formula  symmetry  case  method  result
CaSn2Te3  P-3m1  -  PET-MAD-S 1.6 (machine-learned potential)  second-order elastic constant C$_{44}$ 36.51 GPa; ν$_{VRH}$ 0.252; polycrystalline P-wave velocity 3.533 km/s; polycrystalline shear wave velocity 2.034 km/s; θ$_{D}$ from elastic constants 210.3 K
SrSc$_{2}$O$_{4}$  No. 40  +0.5% biaxial strain in the (010) plane  DFT-PBEsol  calculated bandgap 3.57 eV